With r²SCAN with the gap of HSE06, with independent particles, we obtain for triclinic Na₂MgCd₃Al₂Te₈ (P1, triclinic) a film k at 248 nm of 1.46 and a Re(ñ) of the film at 248 nm of 2.69.